Within HSE06@PBE, a sheet of PtSe2 (+4% uniaxial strain in its plane, at right angles to a shortest lattice vector) is found to have an ionization energy of 5.98 eV.